Calculated properties

formula & space group & system & method & result \\
\hline
MgTe & R3m, no. 160 & (0001)-plane biaxial strain: -0.5% & PET-OMat-S (machine-learned potential) & ΔE vs. the undeformed cell 0.319 meV/atom; direction-averaged in-plane stress σ$_{ip}$ (positive for tension) -0.296 GPa \\
Y$_{3}$In$_{2}$Al & P4/mmm, no. 123 & - & rMS-RPBEl & formation enthalpy -0.51 eV/atom \\
Mg$_{3}$Ti$_{2}$ & R$\bar{3}$m, no. 166 & - & r2SCAN+SOC & formation enthalpy 0.06 eV/atom \\
thortveitite (Sc2Si2O7) & C2/m & -3% biaxial strain in the (100) plane & rigid-ion Morse (force field) & ΔE vs. the undeformed cell 20.81 meV/atom; direction-averaged in-plane stress σ$_{ip}$ (positive for tension) -9.720 GPa \\
GaAsSiO & P4/nmm, no. 129 & - & DFT (PBEsol) & theoretical bandgap 0.00 eV \\
MnCo5Pd2 & I4/mmm & - & DFT (PBEsol) & atomic volume 11.9 Å^3/atom \\
Ti2SiC & P4/mmm & -1% uniaxial strain along [100] & hybrid DFT (HSE06) & theoretical bandgap 0.00 eV \\
CdMgSSe & Pmn2$_{1}$, no. 31 & - & RS-DDH & theoretical bandgap 3.27 eV \\
Cs3PS3 & R3m & +1.5% uniaxial strain along [1-100] & DFT (r2SCAN) & strain averaged over the two transverse directions -0.335 % \\
InAlSe2 & Cm & - & AK13 & theoretical bandgap 1.65 eV \\
Ta2NbOs3Rh6 & C2/m & - & hybrid DFT (HSE06) & atomic volume 14.4 Å^3/atom \\
SrCa$_{5}$O$_{6}$ & C2/m, no. 12 & - & DFT (r2SCAN) & theoretical minimum vertical band gap 4.353 eV \\